Task: estimate the r2SCAN meta-GGA result for Li2 O12 P4 Pd1 [#2].
Answer: me* (16° from [1−10]) 12 m₀

Task: estimate the r2SCAN meta-GGA result for Cs3NpF6 [C2/m].
Answer: mn* at 9° to the bc-plane normal 0.46 m₀, electron effective mass me* along the b direction 0.50 m₀ and effective electron mass at 9° to the c direction 0.56 m₀

Task: estimate the r²SCAN+U result for Ba1 Nd2 Ni1 O5 [#71].
Answer: effective electron mass in the c direction 0.58 m₀, electron effective mass me* along the b direction 0.89 m₀ and electron effective mass along [100] 2.2 m₀

Task: estimate the r²SCAN+rVV10 result for Br3 Cl3 I1 Nb3 S1 [#156].
Answer: me* in the ab plane 7.2 m₀ and effective electron mass in the c direction 2.0 m₀

Q: What does r²SCAN+rVV10 give for C12H20N2O2S [#4]?
A: The electron effective mass along [100] is 1.3 m₀ and the electron effective mass me* along the b direction is 24 m₀.

Task: estimate the r2SCAN meta-GGA result for F1 Na5 O16 Si4 Y4 [#82].
Answer: me* in the ab plane 0.53 m₀ and effective electron mass in the c direction 0.57 m₀

Task: estimate the r²SCAN+rVV10 result for In1 La1 Te2 [#166].
Answer: me* in the ab plane 0.51 m₀ and effective electron mass in the c direction 1.7 m₀

Task: estimate the r²SCAN+U result for FeF2 [Pbca].
Answer: effective electron mass in the c direction 0.52 m₀, electron effective mass me* along the b direction 0.54 m₀ and electron effective mass along [100] 0.61 m₀

Q: What does r²SCAN+U give for F2 Li2 O2 V1 [#8]?
A: The effective electron mass at 10° to the c direction is 10 m₀ and the electron effective mass me* along the b direction is 23 m₀.

Task: estimate the r²SCAN+U result for Au1 F6 Fe1 [#148].
Answer: me* in the ab plane 5.0 m₀ and effective electron mass in the c direction 2.1 m₀

Task: estimate the r²SCAN+rVV10 result for C10H10Cl3MnN2O [P-1].
Answer: me* (13° from [011]) 4.2 m₀ and me* (14° from [01−1]) 5.0 m₀

Q: What does r2SCAN meta-GGA give for Ac1 O6 Pu1 Zn1 [#149]?
A: The me* in the ab plane is 8.7 m₀ and the effective electron mass in the c direction is 5.3 m₀.